According to PET-OMat-S (machine-learned potential), VTaN₂ (vanadium tantalum nitride) [Imm2] has an atomic volume of 9.9 Å³ per atom.
At the EAM (force field) level, D022 TiAl3 [I4/mmm] (+0.75% biaxial strain in the (001) plane) (remark: doubtful: it relaxed to a cell whose proportions differ from the given one's by over 8%) shows an atomic volume of 16.8 Å³ per atom.